Compound & Symmetry & Theory & Result \\
\hline
MgZn2-type TiZn₂ & - & DFT-r2SCAN & Ti local moment 1.09 μB \\
RaGdF₅ & C2/c, No. 15 & DFT-r2SCAN & Gd local moment 6.87 μB \\